Compound & Symmetry & Case & Theory & Remark & Result \\
\hline
Zr$_5$Se$_4$ & I4/m & - & r2SCAN & - & net magnetic moment μ 0.00 μ_B/atom \\
ordered Mg$_{0.25}$Hg$_{0.25}$Zn$_{0.5}$Se & I$\bar{4}$2m & interstitial nitrogen atom & r2SCAN+rVV10, against HSE06's band edges & - & defect donor level below the conduction band edge 1.39 eV; acceptor charge transition level referenced to the VBM 1.69 eV; distance of the deepest charge transition level from the closer band edge 0.59 eV \\
strontium metatantalate (SrTa$_2$O$_6$) & Pbam & - & r2SCAN & - & ΔE$_f$ -3.27 eV atom⁻¹ \\
Mg$_2$IrGa & Fm$\bar{3}$m & - & r2SCAN & - & net magnetic moment μ 0.00 μ_B/atom \\
Sr2AgIn3 & Cm & (001) surface & r2SCAN & - & surface energy γ 0.55 J m-2 \\
CdMnI$_4$ & C2/m & (1 0 0) face & band alignment (HSE06, as a correction to r2SCAN+rVV10) & - & lowest carrier injection barrier from CdTe calculated with the HSE06 hybrid functional 0.27 eV; E$_v$(CdTe) − E$_v$ (HSE06, lowest-energy facet) 0.83 eV; E$_{CBM}$ − E$_{CBM}$(CdTe) for the most stable facet in HSE06 0.27 eV \\
Al$_{72}$O$_{71}$N$_{24}$S & Cm & - & an optimally tuned hybrid (PBE-based) & - & tuned short-range exact-exchange admixture 32.5 %; spread of the WF selected for tuning 1.22 Å² \\
Ba$_2$Hf$_2$Ta$_{13}$O$_{32}$ & R$\bar{3}$ & treated as non-magnetic & r2SCAN & - & mean atomic volume 12.9 Å^3/atom \\
Rb$_2$MgO$_2$ & Ibam & - & r2SCAN+rVV10 & - & modulus of rigidity 14 GPa; E-modulus 39 GPa \\
HoMgGe & P$\bar{6}$2m & (11$\bar{2}$1) face & r2SCAN & - & surface energy γ 0.95 J m-2 \\
Ta4In & R-3m & - & r2SCAN & - & net magnetic moment μ 0.00 μ_B/atom \\
Ca$_2$Ni$_3$O$_8$ & C2/m & - & QSGW & - & theoretical E$_g$ 2.84 eV \\
Zr$_3$Mn$_2$Ga$_6$ & Pmmn & - & r2SCAN & - & bulk modulus K 103 GPa \\
zinc(II) oxide (ZnO) & - & interstitial magnesium atom & a hydrogen-like model (on r2SCAN's band mass) & a hydrogen-like estimate & defect donor level below the conduction band edge 0.03 eV; distance of the deepest charge transition level from the closer band edge 0.13 eV \\
Ir$_2$SnSb & P$\bar{6}$m2 & - & r2SCAN+rVV10 & - & ΔE$_f$ -0.26 eV atom⁻¹ \\
HoMn$_6$Ge$_6$ & P6/mmm & (10$\bar{1}$1) face & r2SCAN & - & work function φ 4.50 eV \\